{"formula": "WMoAgAl9", "sg": "P312", "xc": "MS0", "electronic density of states near the Fermi level (within about 0.4 eV) [states/eV per atom]": 0.425}
{"formula": "La4 O8 Pt3", "sg": "I4/mmm", "xc": "MGGAC", "electronic density of states near the Fermi level (within about 0.4 eV) [states/eV per atom]": 0.188}
{"formula": "Au3 Hf1 Pd1 Sc1", "sg": "Imm2", "xc": "DFT (LDA)", "electronic density of states near the Fermi level (within about 0.4 eV) [states/eV per atom]": 0.351}
{"formula": "ordered RuRh2In2.5Ga0.5", "sg": "I4mm", "case": "[110] axis strained uniaxially by +1%", "xc": "r²SCAN+rVV10", "electronic density of states near the Fermi level (within about 0.4 eV) [states/eV per atom]": 0.373, "strain energy per atom [meV atom⁻¹]": 0.785, "uniaxial stress σ (positive in tension) [GPa]": 1.617}
{"formula": "In3GaPSb3", "sg": "Amm2", "xc": "DFT-PBEsol", "electronic density of states near the Fermi level (within about 0.4 eV) [states/eV per atom]": 0.139, "polycrystalline shear modulus in the Voigt-Reuss-Hill approximation [GPa]": 21.61, "E_Hill [GPa]": 56.24, "ν_VRH": 0.301, "empirical Vickers hardness estimate [GPa]": 3.263, "longitudinal acoustic velocity (polycrystalline average) [km/s]": 3.725}
{"formula": "Nb4 Ni1 Pd3 Ta4", "sg": "I4mm", "case": "6 GPa", "xc": "DFT-PBEsol", "electronic density of states near the Fermi level (within about 0.4 eV) [states/eV per atom]": 0.752}
{"formula": "Nb5 S6 Ta1", "sg": "P-31m", "xc": "HISS", "electronic density of states near the Fermi level (within about 0.4 eV) [states/eV per atom]": 0.454}
{"formula": "YMn2Si2", "sg": "Fmmm", "xc": "DFT-r2SCAN", "electronic density of states near the Fermi level (within about 0.4 eV) [states/eV per atom]": 0.538, "spin polarization near the Fermi level [%]": -25.49, "max. atomic spin moment ms [Bohr magnetons]": 2.452, "observed": "YMn2Si2 (I4/mmm): ordered moment = 2.4 μB (for Mn)"}